Computed values

## LiSrHfPd (P4/nmm), (001) surface
learned potential, on a structure that it relaxed and DFT didn't results
ΔE_N* (MLFF energy and relaxation, not DFT-relaxed): -1.56 eV

## Y4Sn2C (I4/mmm), (001) surface
learned potential, on a structure that it relaxed and DFT didn't results
ΔE_N* (MLFF energy and relaxation, not DFT-relaxed): -0.41 eV

## ScCoNi (Imma), (101) surface
learned potential, on a structure that it relaxed and DFT didn't results
ΔE_N* (MLFF energy and relaxation, not DFT-relaxed): -1.33 eV

## InPdLa(11-21) (P-62m, no. 189)
learned potential, on a structure that it relaxed and DFT didn't results
ΔE_N* (MLFF energy and relaxation, not DFT-relaxed): -0.72 eV

## Tm3Ni2In4 (P-6), (11-21) surface
learned potential, on a structure that it relaxed and DFT didn't results
ΔE_N* (MLFF energy and relaxation, not DFT-relaxed): -1.47 eV
ΔE_O* (MLFF energy and relaxation, not DFT-relaxed): -2.39 eV
MLIP-predicted adsorption energy difference (N minus O) at the MLIP-optimized geometry without DFT reoptimization: 0.92 eV